DFT results

## gas-phase dissociation nPrCHO → CH3CH2CHCHO + H, parent molecule: butanal
PBE0-D3(BJ)//ωB97X-D3(BJ) results
remark: not checked against measurements
bond dissociation energy D_0: 3.62 eV

## gas-phase dissociation Hf(OtBu)2 → Hf(OtBu) + OtBu
r2SCAN-D4//ωB97X-D3(BJ) results
remark: not checked against measurements
bond dissociation energy D_0: 5.00 eV

## the gas-phase dissociation SiHMe(OEt)2 → SiHMe(OEt) + OEt
r2SCAN-D4//ωB97X-D3(BJ) results
remark: not checked against measurements; a structure keeps a stray imaginary mode
bond dissociation energy D_0: 4.73 eV

## reaction CoCl(g) → Co(g) + Cl(g)
ωB97M-V//ωB97X-D3(BJ) results
remark: not checked against measurements; the double hybrid and the other functionals disagree
bond dissociation energy D_0: 4.16 eV

## gas-phase ZrCl4(PH3) fragmentation yielding ZrCl4 and PH3
PBE0-D3(BJ)//ωB97X-D3(BJ) results
remark: not checked against measurements
bond dissociation energy D_0: 0.45 eV

## Cl atom loss from gaseous SnCl3 to form SnCl2
PBE0-D3(BJ)//ωB97X-D3(BJ) results
remark: not checked against measurements
bond dissociation energy D_0: 1.91 eV

## gas-phase W(C2H4)(CO)5 fragmentation yielding W(C2H4)(CO)4 and CO
B2GP-PLYP-D3(BJ)//ωB97X-D3(BJ) results
remark: not checked against measurements
bond dissociation energy D_0: 1.69 eV

## N atom loss from gaseous N2O to form NO, parent molecule: nitrous oxide
B2GP-PLYP-D3(BJ)//ωB97X-D3(BJ) results
remark: not checked against measurements
bond dissociation energy D_0: 4.95 eV

## gas-phase dissociation TiCl2(NEtMe) → TiCl(NEtMe) + Cl
B2GP-PLYP-D3(BJ)//ωB97X-D3(BJ) results
remark: not checked against measurements
bond dissociation energy D_0: 4.93 eV

## the gas-phase dissociation W(iPr)F5 → W(iPr)F4 + F
r2SCAN-D4//ωB97X-D3(BJ) results
remark: not checked against measurements
bond dissociation energy D_0: 4.65 eV

## gas-phase dissociation Hf(NMe2)3(OEt) → Hf(NMe2)3 + OEt
B2GP-PLYP-D3(BJ)//ωB97X-D3(BJ) results
remark: not checked against measurements; a structure keeps a stray imaginary mode
bond dissociation energy D_0: 5.36 eV

## gas-phase dissociation HNEt2 → CH3CHNHCH2CH3 + H, parent molecule: diethylamine
ωB97M-V//ωB97X-D3(BJ) results
remark: not checked against measurements
bond dissociation energy D_0: 3.84 eV

## the gas-phase dissociation SnI → Sn + I
ωB97M-V//ωB97X-D3(BJ) results
remark: not checked against measurements; an atom's spin-orbit lowering may be too small
bond dissociation energy D_0: 2.66 eV

## H atom loss from gaseous SbHBr to form SbBr
ωB97M-V//ωB97X-D3(BJ) results
remark: not checked against measurements
bond dissociation energy D_0: 2.51 eV

## gas-phase Lu(OH)2 fragmentation yielding Lu(OH) and OH
CCSD(T)//ωB97X-D3(BJ) results
remark: not checked against measurements
bond dissociation energy D_0: 4.43 eV

## gas-phase dissociation HfCp2Br2 → HfCpBr2 + Cp
B2GP-PLYP-D3(BJ)//ωB97X-D3(BJ) results
remark: not checked against measurements
bond dissociation energy D_0: 4.21 eV

## H atom loss from gaseous CHFBrI to form CFBrI
PBE0-D3(BJ)//ωB97X-D3(BJ) results
remark: not checked against measurements
bond dissociation energy D_0: 3.87 eV

## dissociation of gaseous (AlF3)2 into its monomers
r2SCAN-D4//ωB97X-D3(BJ) results
remark: not checked against measurements
bond dissociation energy D_0: 2.17 eV

## Mo(PH3) → Mo + PH3 (gas phase)
CCSD(T)//ωB97X-D3(BJ) results
remark: not checked against measurements; a species has a lower, rearranged form
bond dissociation energy D_0: 0.15 eV

## the gas-phase dissociation CaCl → Ca + Cl
ωB97M-V//ωB97X-D3(BJ) results
remark: not checked against measurements
bond dissociation energy D_0: 4.06 eV

## gas-phase dissociation AlH2Me → AlHMe + H
ωB97M-V//ωB97X-D3(BJ) results
remark: not checked against measurements
bond dissociation energy D_0: 3.67 eV

## gas-phase dissociation Ru(allyl)2(CO) → Ru(allyl)2 + CO
B2GP-PLYP-D3(BJ)//ωB97X-D3(BJ) results
remark: not checked against measurements; a ground state's spin is unsure
bond dissociation energy D_0: 2.09 eV

## the gas-phase dissociation GeH3Et → GeH2Et + H
ωB97M-V//ωB97X-D3(BJ) results
remark: not checked against measurements
bond dissociation energy D_0: 3.57 eV

## gas-phase dissociation MoOCl(OEt) → MoOCl + OEt
r2SCAN-D4//ωB97X-D3(BJ) results
remark: not checked against measurements; a structure keeps a stray imaginary mode
bond dissociation energy D_0: 4.01 eV

## gas-phase dissociation Ni(PMe3) → Ni + PMe3
r2SCAN-D4//ωB97X-D3(BJ) results
remark: not checked against measurements; the double hybrid and the other functionals disagree; a ground state's spin is unsure; an electronic state is unsure
bond dissociation energy D_0: 1.58 eV

## gas-phase dissociation IrCp(CO)(SMe2) → IrCp(CO) + Me2S
r2SCAN-D4//ωB97X-D3(BJ) results
remark: not checked against measurements; a ground state's spin is unsure
bond dissociation energy D_0: 2.15 eV

## the gas-phase dissociation GeMe3(OMe) → GeMe2(OMe) + CH3
B2GP-PLYP-D3(BJ)//ωB97X-D3(BJ) results
remark: not checked against measurements
bond dissociation energy D_0: 3.37 eV

## gas-phase dissociation SiF3(NHMe) → SiF2(NHMe) + F
ωB97M-V//ωB97X-D3(BJ) results
remark: not checked against measurements
bond dissociation energy D_0: 7.03 eV

## H atom loss from gaseous HfH3Cl to form HfH2Cl
PBE0-D3(BJ)//ωB97X-D3(BJ) results
remark: not checked against measurements
bond dissociation energy D_0: 3.21 eV

## gas-phase dissociation Ti(OMe)4(OH2) → Ti(OMe)4 + H2O
PBE0-D3(BJ)//ωB97X-D3(BJ) results
remark: not checked against measurements
bond dissociation energy D_0: 0.29 eV

## the gas-phase dissociation IrI2 → IrI + I
PBE0-D3(BJ)//ωB97X-D3(BJ) results
remark: not checked against measurements; includes a large, rough spin-orbit shift
bond dissociation energy D_0: 2.89 eV

## gas-phase dissociation PdCp(OH) → PdCp + OH
ωB97M-V//ωB97X-D3(BJ) results
remark: not checked against measurements; a ground state's spin is unsure; a structure keeps a stray imaginary mode
bond dissociation energy D_0: 2.51 eV